We ran DFT-r2SCAN on Br substituting for S (4-fold site) in a sheet of CaBiS2F (12.5% Br) and found that its computed gap between filled and empty levels is 0.000 eV.

We ran PBE+D3(BJ) on the point defect As_Se (site 1 of 3) in Hf2SnSe6 in #164 (sublattice concentration 1/24) and found that its computed gap between filled and empty levels is 0.000 eV.